1. Cu(111) (clean surface), surface Cu atom (bonded to 9 Cu, and to S of the adsorbate; 0.1 Å above the adsorbate-free surface's top heavy atom) beside intact adsorbed thiophene, coverage 1.14 per nm²: RPBE ΔSCF on r²SCAN+rVV10 geometries (remark: its lab check passed, but had no case like this) core-level Cu 2p3/2 binding energy (from the Fermi level, calibrated to one measured line) 932.84 eV, core-level Cu 2p3/2 binding-energy shift (relative to the substrate's own line) 0.03 eV